{"compound": "trigonal Pb3Zr2TiO9", "space_group": "#156", "method": "r²SCAN", "strongest Raman line [cm-1]": 142, "strongest Raman line percent of area": 16, "strongest Raman line efficiency [×10⁻⁹ per cm per sr]": 310, "total Raman efficiency [×10⁻⁹ per cm per sr]": 1900, "mean electronic permittivity": 5.87}
{"compound": "orthorhombic Mg6Sn2Ge", "space_group": "#71", "method": "r²SCAN", "rms displacement at 298 K (Mg, a) [Å]": 0.111, "rms displacement at 298 K (Mg, b) [Å]": 0.110, "rms displacement at 298 K (Mg, c) [Å]": 0.108, "rms displacement at 298 K (Sn, a) [Å]": 0.096, "rms displacement at 298 K (Sn, b) [Å]": 0.092, "rms displacement at 298 K (Sn, c) [Å]": 0.090}
{"compound": "monoclinic Ca2CrSbO6", "space_group": "#11", "system": "calculated at 600 K", "method": "r2SCAN+U", "median free path (heat carriers) [nm]": 18, "median speed (heat carriers) [km/s]": 3.9, "median lifetime (heat carriers) [ps]": 3.6}
{"compound": "rhombohedral NdZnPO", "space_group": "#166", "system": "hole carriers", "method": "r2SCAN with spin–orbit coupling", "highest power factor over relaxation time (300 K) [×10¹⁰ W/(m K² s)]": 9.7, "highest power factor over relaxation time (600 K) [×10¹⁰ W/(m K² s)]": 21, "highest power factor over relaxation time (900 K) [×10¹⁰ W/(m K² s)]": 30}
{"compound": "praseodymium indate perovskite", "method": "r²SCAN", "rms displacement at 298 K (Pr, a) [Å]": 0.068, "rms displacement at 298 K (Pr, b) [Å]": 0.078, "rms displacement at 298 K (Pr, c) [Å]": 0.074, "rms displacement at 298 K (In, a) [Å]": 0.062, "rms displacement at 298 K (In, b) [Å]": 0.064, "rms displacement at 298 K (In, c) [Å]": 0.064}
{"compound": "orthorhombic Sr2CaP2", "space_group": "#36", "method": "r2SCAN+rVV10", "vibrational free energy (50 K) [meV/atom]": 30, "vibrational free energy (100 K) [meV/atom]": 26, "vibrational free energy (200 K) [meV/atom]": 5, "vibrational free energy (298 K) [meV/atom]": -26, "vibrational free energy (600 K) [meV/atom]": -164, "vibrational free energy (1000 K) [meV/atom]": -406}
{"compound": "tetragonal NiPd3S4", "space_group": "#84", "method": "r2SCAN with spin–orbit coupling", "remark": "The undoped crystal's own electrons and holes change the coefficient by 10 μV/K or more up to 10¹⁸ per cm³ at 300 K, up to 10²⁰ at 600 K and up to 10²¹ at 900 K, and the second set's often at heavier doping and lower temperature too. Those values, of which some even have their sign reversed, hang on the gap, and on giving electrons and holes the same relaxation time. r2SCAN usually makes a gap too narrow. HSE06 gives these bands a gap of 1.06 eV", "undoped carriers of each sign (300 K) [per cm³]": 2e+17, "undoped carriers of each sign (600 K) [per cm³]": 1.2e+19, "undoped carriers of each sign (900 K) [per cm³]": 6.1e+19}
{"compound": "Ag6Te2Se", "space_group": "C2/m", "system": "electrons", "method": "r2SCAN with spin–orbit coupling", "remark": "The undoped crystal's own electrons and holes change the coefficient by 10 μV/K or more up to 10¹⁸ per cm³ at 300 K, up to 10¹⁹ at 600 K and up to 10¹⁹ at 900 K, and the second set's often at heavier doping and lower temperature too. Those values hang on the gap, and on giving electrons and holes the same relaxation time. r2SCAN usually makes a gap too narrow. HSE06 gives these bands a gap of 0.07 eV", "Seebeck coefficient at 600 K (doping 1e+18 per cm³) [μV/K]": -62, "Seebeck coefficient at 600 K (doping 1e+19 per cm³) [μV/K]": -107, "Seebeck coefficient at 600 K (doping 1e+20 per cm³) [μV/K]": -81}
{"compound": "orthorhombic DyIrSi", "space_group": "#62", "method": "r²SCAN", "rms displacement at 298 K (Si, a) [Å]": 0.068, "rms displacement at 298 K (Si, b) [Å]": 0.066, "rms displacement at 298 K (Si, c) [Å]": 0.083}
{"compound": "trigonal AgScSe2", "space_group": "#164", "system": "hole carriers", "method": "HSE06 with spin–orbit coupling", "highest power factor over relaxation time (with a coefficient of at least 100 microvolt per K, 300 K) [×10¹⁰ W/(m K² s)]": 2.3}
{"compound": "triclinic NiGa(BO3)2", "space_group": "#2", "system": "calculated at 300 K", "method": "r2SCAN+U", "cubic forces at classical thermal displacements percent of harmonic": 13, "four phonon percent of heat carrying phonons scattering": 3, "tunnelling percent of conductivity": 2}
{"compound": "monoclinic Nb2Se", "space_group": "#12", "method": "r²SCAN", "electron phonon coupling lambda": 0.61, "three lowest branches share of lambda [%]": 16, "superconducting temperature [K]": 3.1, "superconducting temperature anisotropic [K]": 3.4, "superconducting temperature by McMillan's formula [K]": 3.4, "superconducting temperature by Allen and Dynes formula [K]": 3.5}
{"compound": "orthorhombic Gd2IrO6", "space_group": "#19", "method": "r²SCAN", "rms displacement at 298 K (O, a) [Å]": 0.088, "rms displacement at 298 K (O, b) [Å]": 0.089, "rms displacement at 298 K (O, c) [Å]": 0.084}
{"compound": "CsCl-type TiFe", "method": "r2SCAN with spin–orbit coupling", "remark": "The undoped crystal's own electrons and holes change the coefficient by 10 μV/K or more up to 10²¹ per cm³ at 300 K, up to 10²¹ at 600 K and up to 10²¹ at 900 K, and the second set's often at heavier doping and lower temperature too. Those values hang on the overlap, and on giving electrons and holes the same relaxation time. HSE06 gives these bands no gap", "undoped conductivity over relaxation time (300 K) [×10¹⁸ per Ω m s]": 280, "undoped conductivity over relaxation time (600 K) [×10¹⁸ per Ω m s]": 280, "undoped conductivity over relaxation time (900 K) [×10¹⁸ per Ω m s]": 290}
{"compound": "TlCrMo2O8", "space_group": "Pnma", "method": "r2SCAN+U", "isochoric specific heat at 298 K [J/(g K)]": 0.390}
{"compound": "triclinic samarium orthoborate (SmBO3)", "space_group": "#2", "method": "r²SCAN", "static permittivity": 11.7, "measured": "SmBO3 (phase not stated): static permittivity 9.3 (ceramic, microwave frequency)"}